First-principles data

Q: What does PBE0 give for the carbon-carbon pair (CO–CAl) in α-Al₂O₃ (remark: the host may rearrange around C_Al–C_O(+7); C_Al–C_O(+7) may not be converged; C_O(+6) may not be converged; a level of C_Al–C_O may be missing)?
A: The complex binding energy (positive if bound) for (C_Al–C_O) (q = +7) formed from C_Al (q = +1) + C_O (q = +6) is 0.70 eV.